First-principles data

formula, space group, case, theory, remark, net spin on the atom (in its Voronoi cell) [electrons]
m-hafnium(IV) oxide, -, "Sc incorporated on the Hf sublattice neighboring Sc incorporated on the Hf sublattice, charge -1, spin 1/2, about C1 symmetry, nucleus: Hf with 7 O at 2.04 to 2.23 Å, 2.21 Å from the atom with the most spin", r2SCAN on HSE06 geometries, this charge is never the stable one, -0.012
monoclinic ZrO2, P21/c, "Cl on O's site next to Si on Zr's site, charge 0, spin 1/2, on the O site with 3 Zr at a mean 2.09 Å, about C1 symmetry, nucleus: Zr with 7 O at 2.07 to 2.27 Å, 3.18 Å from the atom with the most spin", DD-PBE0 on HSE06 geometries, this charge is never the stable one, 0.180